{"compound": "Na3U3NpN8", "space_group": "R-3m", "method": "DFT (r2SCAN)", "nearest-neighbour bond length d(Np–N) [Å]": 2.17, "nearest-neighbour bond length d(U–N) [Å]": 2.27, "nearest-neighbour bond length d(Na–N) [Å]": 2.70}
{"compound": "Ca2CuZn3", "space_group": "Fmmm, No. 69", "method": "DFT (r2SCAN)", "nearest-neighbour bond length d(Cu–Zn) [Å]": 2.47, "nearest-neighbour bond length d(Ca–Zn) [Å]": 3.15}